First-principles data

optB88-vdW//rev-vdW-DF2 predicts that dissociation of adsorbed cyclo[C(CH(CH2)2)CHCC(CH3)(O)CHCH] into cyclo[C(CH(CH2)2)CCHC(CH3)(O)CCH]* and H* on Ru(10-15) (remark: not checked against measurements) has a surface reaction energy ΔE, each adsorbate in its own cell of 0.21 eV.